amorphous indium gallium zinc oxide with an atomic ratio of In:Ga:Zn = 2:1:1, O atom (bonded to 2 In and 1 Ga; 3.08 Å from the defect) at interstitial H (charge -1; as a hydroxyl; nearest metals Ga at 2.5 Å, Ga at 2.6 Å, In at 2.8 Å, Ga at 3.1 Å and Ga at 3.1 Å) by r2SCAN (remark: such values missed their lab check; a learned potential made the glass; it may ionize in a larger cell; metals trap two of the electrons, and in HSE06 such forms are almost never as stable as charge +1; includes a lasting rearrangement of the glass) → ¹⁷O QCC (C_Q) 4.14 MHz, asymmetry parameter η of the electric field gradient tensor 0.75
appearance of F⁺ from gaseous SiF3Cl under electron impact (co-products: SiF2Cl + 2 e⁻) by B2GP-PLYP-D3(BJ)//ωB97X-D3(BJ) (remark: not checked against measurements) → thermodynamic threshold energy at 0 K 24.20 eV
reaction Mo(N(CH3)2)2(NH3)* → Mo(HN(CH3)2)(N(CH3)2)(NH2)* on Mo/N-terminated β-Mo2N(001) by harmonic transition-state theory on r2SCAN+rVV10//rev-vdW-DF2 (remark: the same calculation in rev-vdW-DF2 missed its lab check on barriers; close to its periodic image, so may depend on the cell's size; further bonds break past the saddle) → log10(k_1/s⁻¹), forward step, T = 200 °C 0.6, log10(k_1/s⁻¹), forward step, T = 300 °C 2.7, log10(k_1/s⁻¹), forward step, T = 400 °C 4.2, decadic logarithm of the backward rate coefficient in s⁻¹ at 300 °C 3.2
calcium monosilicide (CaSi) (space group Cmcm, orthorhombic), chlorine displaced off-center from the silicon lattice site by RPBE + defect scattering theory (remark: not checked against measurements) → orientationally averaged specific residual resistivity (dilute limit) 41.4 μΩ cm per at.%
ZrO2 (space group Pca21), Ta on Zr's site by r2SCAN → tantalum Bader net charge at a total defect charge of +1 3.05 e, tantalum Bader net charge at a total defect charge of 0 2.70 e, tantalum Bader net charge at a total defect charge of -1 2.36 e
low-density amorphous InGaZnO4 (5.53 g/cm³), Ga atom (bonded to 4 O; 3.29 Å from the defect) at an O vacancy (charge 0; the missing O was bonded to 1 In, 1 Ga and 1 Zn; nearest metals Ga at 1.5 Å, Zn at 1.7 Å, In at 2.1 Å, Ga at 2.8 Å and Ga at 3.3 Å) by r2SCAN (remark: not checked against measurements; a learned potential made the glass; with the core hole its sign may differ) → ΔE_B(Ga 1s, initial state) with respect to the pristine-film Ga average -0.08 eV, defect-induced initial-state shift in the Ga 1s binding energy of the same atom -0.06 eV
the reaction AlH(CH3)2F* + RhF5* → Rh(CH3)F5* + AlH(CH3)F* on Al/Rh-terminated RhAl(110) by RPBE//rev-vdW-DF2 (remark: a pose with a barely broken bond is lower; only an estimate, as no saddle converged) → barrier height from the separately adsorbed reactants 1.55 eV
scission of the Si-N bond of Si(NHSiH3)2(OH)-NHSiH3 (a Si3N4 model cluster) by NH2O⁻ in aqueous solution, with 3 extra explicit water molecules and 1 M etchant, via an associative route by ωB97M-V/SMD//B3LYP-D4 (remark: this method missed its lab check) → electronic energy of the exit-channel complex relative to the separated-reactant asymptote -93.2 kJ/mol